DFT results

[r2SCAN+rVV10] LaPd3(111) [Pm-3m]/Ag(111) [Fm-3m] junction: work of separation = 2.39 J m⁻², d_min (film–substrate) = 2.84 Å, work function difference (LaPd3 minus Ag) = -0.914 eV